Simulation summary

When Cu3GeO10P2 [P21/m] (absolute temperature 300 K) is calculated with DFT-r2SCAN, the percent of heat-carrying phonon scattering due to four-phonon processes is 15 and the off-diagonal contribution to lattice thermal conductivity in percent is 16.
When germanium(IV) oxide [Ama2] (absolute temperature 600 K) is calculated with DFT-r2SCAN, the percent of heat-carrying phonon scattering due to four-phonon processes is 17 and the off-diagonal contribution to lattice thermal conductivity in percent is 11.
When chromium(III) carbodiimide [R-3c] (absolute temperature 600 K) is calculated with DFT-r2SCAN, the percent of heat-carrying phonon scattering due to four-phonon processes is 11 and the off-diagonal contribution to lattice thermal conductivity in percent is 5.
We ran DFT-r2SCAN on CO8Rb3V [Cm] (absolute temperature 300 K) and found that its percent of heat-carrying phonon scattering due to four-phonon processes is 14 and its off-diagonal contribution to lattice thermal conductivity in percent is 22.
When B3Ca4LiN6 [Im-3m] (absolute temperature 600 K) is calculated with DFT-r2SCAN, the percent of heat-carrying phonon scattering due to four-phonon processes is 17 and the off-diagonal contribution to lattice thermal conductivity in percent is 22.
When calcium thiocyanate [C2/c] (absolute temperature 300 K) is calculated with DFT-r2SCAN, the percent of heat-carrying phonon scattering due to four-phonon processes is 15 and the off-diagonal contribution to lattice thermal conductivity in percent is 17.
We ran DFT-r2SCAN on magnesium hydroxide fluoride [Pnma] (absolute temperature 300 K) and found that its percent of heat-carrying phonon scattering due to four-phonon processes is 6 and its off-diagonal contribution to lattice thermal conductivity in percent is 4.
We ran DFT-r2SCAN on O24P6SrZr4 [R-3] (absolute temperature 300 K) and found that its percent of heat-carrying phonon scattering due to four-phonon processes is 15 and its off-diagonal contribution to lattice thermal conductivity in percent is 41.
When RbInP2O7 [P21/c] (at 300 K) is calculated with DFT-r2SCAN, the percent of heat-carrying phonon scattering due to four-phonon processes is 17 and the off-diagonal contribution to lattice thermal conductivity in percent is 42.
When NZP-type O12P3TlZr2 (absolute temperature 300 K) is calculated with DFT-r2SCAN, the percent of heat-carrying phonon scattering due to four-phonon processes is 10 and the off-diagonal contribution to lattice thermal conductivity in percent is 39.
We ran DFT-r2SCAN on GeO6Si2 [C2/c] (absolute temperature 600 K) and found that its percent of heat-carrying phonon scattering due to four-phonon processes is 11 and its off-diagonal contribution to lattice thermal conductivity in percent is 20.
We ran DFT-r2SCAN on ClO4PrS [P21/c] (absolute temperature 300 K) and found that its percent of heat-carrying phonon scattering due to four-phonon processes is 15 and its off-diagonal contribution to lattice thermal conductivity in percent is 28.